DFT results

CrMn2Pd in Fm-3m / PBEsol (remark: doubtful: the cell is unstable against strain in DFT) / elastic constant C11 75.63 GPa / elastic constant C12 131.4 GPa / elastic constant C44 82.73 GPa
Zr3AuGa5 in No. 189 / PET-OMat-S (machine-learned potential) / elastic constant C11 99.52 GPa / elastic constant C12 108.5 GPa / elastic constant C13 92.60 GPa / elastic constant C33 147.5 GPa / elastic constant C44 49.02 GPa
Au4Cu2Ga in No. 139 / PET-OMat-S (machine-learned potential) (remark: doubtful: it relaxed to a cell whose proportions differ from the given one's by over 8%) / elastic constant C11 111.8 GPa / elastic constant C12 117.6 GPa / elastic constant C13 114.2 GPa / elastic constant C33 119.5 GPa / elastic constant C44 54.65 GPa
CsLiGa2S4 in No. 82 / PET-OMAD-S (machine-learned potential) (remark: doubtful: the cell is unstable against strain in DFT) / elastic constant C11 54.42 GPa / elastic constant C12 25.14 GPa / elastic constant C13 25.44 GPa / elastic constant C33 34.68 GPa / elastic constant C44 -51.45 GPa
Ag2MnPbS4 in No. 121 / PET-OMat-S (machine-learned potential) / elastic constant C11 62.78 GPa / elastic constant C12 55.18 GPa / elastic constant C13 45.21 GPa / elastic constant C33 41.88 GPa / elastic constant C44 8.29 GPa
B4NPAs2 in No. 115 / PET-OMAD-S (machine-learned potential) (remark: doubtful: the cell is unstable against strain in DFT) / elastic constant C11 345.6 GPa / elastic constant C12 59.46 GPa / elastic constant C13 84.02 GPa / elastic constant C33 337.7 GPa / elastic constant C44 -503.9 GPa
Ti2TaZn in No. 123 / PBEsol (remark: doubtful: the cell is unstable against strain in DFT) / elastic constant C11 137.5 GPa / elastic constant C12 166.4 GPa / elastic constant C13 108.3 GPa / elastic constant C33 152.9 GPa / elastic constant C44 69.58 GPa
Mo2Zn2C in No. 194 / PET-OMAD-S (machine-learned potential) (remark: doubtful: the cell is unstable against strain in DFT) / elastic constant C11 167.2 GPa / elastic constant C12 69.59 GPa / elastic constant C13 99.74 GPa / elastic constant C33 257.4 GPa / elastic constant C44 -2196 GPa
Na2SCl4IBr in No. 79 / PET-MAD-S 1.6 (machine-learned potential) (remark: doubtful: the cell is unstable against strain in DFT) / elastic constant C11 28.38 GPa / elastic constant C12 11.65 GPa / elastic constant C13 3.87 GPa / elastic constant C33 46.98 GPa / elastic constant C44 -20.73 GPa
ScLaCuGa in No. 216 / PET-MAD-S 1.6 (machine-learned potential) / elastic constant C11 77.40 GPa / elastic constant C12 52.38 GPa / elastic constant C44 -30.70 GPa
Mn2IrSn in F-43m / PET-OMat-S (machine-learned potential) (remark: not the ground state) / elastic constant C11 62.23 GPa / elastic constant C12 118.6 GPa / elastic constant C44 74.39 GPa
VCo3S4 in No. 215 / HSE06 / elastic constant C11 119.2 GPa / elastic constant C12 28.29 GPa / elastic constant C44 -6.54 GPa